formula  space group  theory  result
CdZr  No. 129  r2SCAN  density of states within about 0.2 eV of the Fermi energy 0.686 states/eV per atom; Fermi velocity averaged over the Fermi surface 4.146 10⁵ m/s; intraband plasma frequency ω_p (isotropic average) 4.559 eV; free-carrier plasma energy in the ab plane 4.891 eV; ħω_p,c 3.809 eV; direction-averaged resistivity scaling figure of merit (ρ_0λ) 13.16 10⁻¹⁶ Ω m²
PdAg3Zn4  No. 123  HSE06  V/N 15.6 Å3/atom